Computed values

Crystal; Case; Method; Remark; Shift upon doping of the 4th-lowest conduction-band-edge sublevel [eV]; Share of the conduction band edge spectral weight carried by its fourth-lowest sublevel [%]
4H-SiC (P63mc) with S on 6.25% of the Si sites (3.0×10²¹ cm⁻³); periodic array of neutral dopants, site beside 4 C (quasi-cubic), at the undoped r2SCAN lattice, site symmetry m, no spin-orbit coupling; TASK on r²SCAN geometries; not checked against measurements; 0.272; 10
4H polytype of SiC (P6₃mc) with sulfur substituted for 2.78% of its silicon atoms (1.3×10²¹ dopants per cm³); neutral dopants in a periodic cell, on a hexagonal site adjacent to 4 C, pure-host r2SCAN lattice, site symmetry m, spin-orbit coupling excluded; TASK on r²SCAN geometries; "not checked against measurements; another form is close in energy, and other methods may prefer it; the conduction band edge is ill-defined"; 0.582; 17